Calculated properties

compound  symmetry  system  theory  remark  result
zircon (O$_4$SiZr)  -  silicon–oxygen divacancy (V$_{\mathrm{Si}}$–V$_{\mathrm{O}}$), charge -3, spin 1/2, about Cs symmetry, nucleus: Si with 4 O at 1.63 to 1.64 Å, 2.93 Å from the atom with the most spin  HSE06  the isotropic part lacks core polarization  ²⁹Si principal hyperfine coupling constant (smallest in magnitude) -38.8 MHz; ²⁹Si principal hyperfine coupling constant (intermediate in magnitude) -39.2 MHz; ²⁹Si HF tensor principal value A$_{ii}$ (largest in magnitude) -40.8 MHz
α-Al$_2$O$_3$  -  zirconium-silicon pair (Zr$_{\mathrm{Al}}$–Si$_{\mathrm{Al}}$), charge -1, spin 1/2, about C1 symmetry, nucleus: Zr with 6 O at 2.10 to 2.23 Å, part of the defect and with the most spin  r2SCAN on HSE06 geometries  not checked against measurements; this charge is never the stable one  C$_Q$(⁹¹Zr) 29.0 MHz
a free-standing (111) film of 6 cation layers cut from polar orthorhombic (Pca21) Hf0.5Zr0.5O2  -  polar axis c, Hf and Zr in alternate planes, 1×2 cell, with 2 × (OH⁻ added on the positive face and H⁺ added on the negative face), doped with 2 La for Hf and 1 O vacancy per 91 Å² cell, dopants in the outermost cation layer at the polarization's positive face  r2SCAN on r2SCAN+rVV10 geometries  the same calculation in r2SCAN+rVV10 missed its lab check; includes a lasting rearrangement of the host  dopant segregation energy (mid-film reference, negative when segregation is favored) -2.296 eV per La
otherwise H-covered Si0.75Ge0.25(001)-2×1  -  band of the antisymmetric Si-H stretch of SiH3 bonded to Si (4 modes per cell) at the reacting site after the step Si2H6(g) → SiH3* + SiH3* (at the two atoms of one dimer (bare Si and bare Si)), 2.4 nm² cell  r2SCAN+rVV10  the product may have lower forms  ω$_{harm}$ (lowest mode of the band) 2205 cm^-1; upper end of the band's harmonic frequency range 2213 cm^-1
SiO$_2$(101) (α-cristobalite, 4.9 single silanols/nm²)  -  gain peak (mostly the O-H stretch of hydrogen-bonded OH bonded to Ta) in the infrared difference spectrum (after less before, reacting groups only, field normal to the surface, 20 cm-1 line width) of the step Ta-O-H* + HfCl4 → Ta-O-HfCl3* + HCl (earlier: TaCl5 binds at O-H and loses Cl as HCl, then H2O replaces the grafted group's Cl with OH, releasing HCl (four times)), 1.6 nm² cell  r2SCAN+rVV10  such values missed their lab check in r2SCAN+rVV10; the product may have lower forms  wave number (harmonic) 3437 cm^-1
MgO(111) (hydroxylated, initial bridging OH: 13.1 nm⁻², HCl adsorbed: 8.7 nm⁻²)  -  0.92 nm² cell  HSE06//r2SCAN+rVV10  a rebuilt layer, which a real surface needn't reach  E$_{vac}$(modified) − E$_{vac}$(unmodified), each relative to the potential deep in the slab 4.22 eV
amorphous In-Ga oxide (In:Ga = 1:5)  -  O atom (bonded to 1 In and 2 Ga; 3.46 Å from the defect) at interstitial H (charge -1; as a hydroxyl; nearest metals Ga at 2.3 Å, Ga at 2.7 Å, Ga at 2.7 Å, Ga at 2.7 Å and In at 2.8 Å)  HSE06 on r2SCAN geometries  such values missed their lab check; a learned potential made the glass; metals trap two of the electrons, and in HSE06 such forms are almost never as stable as charge +1; includes a lasting rearrangement of the glass  C_Q(¹⁷O) 6.29 MHz
amorphous InGaZnO_x (In/Ga/Zn molar ratio 10/1/1)  -  O atom (neighbours In at 2.04 Å (which has 5 O), In at 2.11 Å (5 O), In at 2.14 Å (5 O); 2.62 Å from the defect) at an O vacancy (charge +2; the missing O was bonded to 4 In; nearest metals In at 2.1 Å, In at 2.4 Å, In at 2.4 Å, In at 2.7 Å and In at 3.6 Å), 1 eV broadening, energy scale calibrated to ZnO's measured peak  r2SCAN with a full core hole  such values missed their lab check; a learned potential made the glass  O K-edge absorption onset at a cross section of 0.25 Mb 531.08 eV; absorption-weighted mean photon energy ⟨E⟩ at the O K edge from 528 to 548 eV 538.30 eV; oxygen K-edge absorption peak energy (1st of 4 peaks) 533.9 eV; O K-edge absorption peak energy (2nd of 4 peaks) 536.3 eV; energy of the 3rd of 4 peaks in the O K-edge XAS spectrum 539.3 eV; O K-edge XAS peak position (4th of 4 peaks) 543.2 eV
GaN(10$\bar{1}$0) passivated with a single NH$_2$ on every outermost Ga and a single H on every outermost N  -  etch step *Ga + *NH2 + HCl(g) + H2O(g) → *Ga-Cl + H2O(g) + NH3(g) (HCl turning NH2 into NH3, with H2O as the proton's relay), 0.99 nm² cell  rev-vdW-DF2//r2SCAN+rVV10  not checked against measurements  energy change on co-adsorbing the two unreacted molecules (negative means bound) -1.01 eV; ΔE$_{rxn}$ with reactants and products at infinite separation -0.98 eV; energy of the separated products relative to the separated reactants for the best site found -1.09 eV; reaction energy ΔE$_r$ (free reactants to adsorbed products, desorption excluded) -1.86 eV; desorption energy E$_{des}$ of both gas-phase products 0.87 eV
Ag migration along the Σ5 (310)[001] symmetric tilt grain boundary in fcc Rh  -  -  PBEsol  the same calculation in r2SCAN missed its lab check; may depend on the cell's width  Arrhenius activation energy for diffusion along [001], including any point-defect formation term 2.10 eV; Arrhenius activation energy for diffusion along [1$\bar{3}$0], including any point-defect formation term 2.26 eV; activation energy in the easiest direction minus the bulk value -1.72 eV; activation energy in the easiest direction minus the bulk value, plus the segregation energy -2.44 eV
Pd$_2$Si  P$\bar{6}$2m, No. 189  osmium diffusion via vacancies, on Pd's site, paired with a vacancy of Pd, rich limits set by the pure elements or spontaneous vacancies, ignoring other compounds  r2SCAN  this method missed its lab check; diffusion in real samples may be far faster  diffusion activation energy at the equilibrium vacancy concentration under Pd-rich conditions 2.94 eV; diffusion activation energy at the equilibrium vacancy concentration under Si-rich conditions 1.90 eV
bare WC(0001), ending in W  -  ordered monolayer of the carboxylic acid C5H10O2 (R-COOH → RCOO* + ½ H2, R = butyl)  BEEF-vdW on rev-vdW-DF2 geometries  not checked against measurements; a small difference, which magnifies errors; at one density or more, a carboxylate has bent over, and binds through its carbon too  energy change per molecule added on taking the packing density from 3.90 to 4.55 per nm² (negative if energy is released) -0.9 eV; energy change per molecule added on taking the packing density from 4.55 to 5.47 per nm² (negative if energy is released) -2.5 eV
Al$_2$AsSb  P$\bar{4}$m2, No. 115  carbon-for-arsenic substitution (C$_{\mathrm{As}}$), an ordered alloy  HSE06  not checked against measurements  q$_{max}$ (stable charge states) 0.00 e; lowest stable charge state -1 e
GaP (F-43m) with C on 1.56% of the P sites (3.9×10²⁰ cm⁻³)  -  periodic array of neutral dopants, at the undoped r2SCAN lattice, no spin-orbit coupling  r2SCAN  not checked against measurements  cell volume times rms matrix element of the dopant potential between valence states separated by 0.50 Å⁻¹ and lying 0.20 eV from the band edge 14 eV Å³
the aqueous cleavage of the Si-Br bond of SiH2(SiH3)-Br (a cluster model of silicon after a halogen's etch) by water (helped by HF)  -  3 further explicit waters, etchant at 1 mol/L, associative path  ωB97M-V/C-PCM//B3LYP-D4  this method missed its lab check; another of the molecules may react from a side branch more easily; rough, as its top isn't a saddle  overall free-energy barrier ΔG‡ (25 °C, largest climb from the reactants or any earlier minimum) 35.9 kJ/mol; log₁₀(k$_{TST}$/s⁻¹) per bond (25 °C, [etchant] = 1 M) 6.5
NiSi$_2$  -  B step (close-packed, with a triangular microfacet) on the (111) surface, fluorite structure, unreconstructed, one layer high  RPBE on rescaled PBEsol geometries  the same calculation in r2SCAN+rVV10 missed its lab check; not converged with the slab's thickness or the k-mesh  formation energy per unit step length extrapolated to the non-interacting step limit from terrace widths between 4.4 and 14.3 Å 74.4 meV/Å